compound; symmetry; functional; remark; ΔHf [eV atom⁻¹]
PbZn2SnS4; #47; HSE06; doubtful: it includes the strain energy of another functional's geometry; -0.36
Al3GaN3P; #1; PBEsol; -; -0.90
ZrFeRhTl; #216; PBEsol; -; -0.22
La2As4O8BrCl; #139; MACE-MPA-0 (machine-learned potential); -; -1.75
LaScO3; P2/c; r2SCAN; doubtful: it includes the strain energy of another functional's geometry; -3.70
Mg2CdZnSe4; #121; PET-OMat-S (machine-learned potential); -; -0.95
Ca2HgC3N6; C2/m; PET-OMAD-S (machine-learned potential); -; -0.49
La2V2Si3; #12; PBEsol; -; -0.31